Calculated properties

SiC [Imm2, orthorhombic], neutral C antisite on the Si site (C_Si), +2.25% biaxial (110) strain, 32-atom supercell, Si-rich conditions / WC (remark: doubtful: it includes the strain energy of another functional's geometry) / energy of formation: 4.4 eV
Zn3SSe2 [P3m1, trigonal], neutral Se antisite on the S site (Se_S), 24-atom cell, chemical potentials of the pure elements / GGA-PBE / energy of formation: 0.1 eV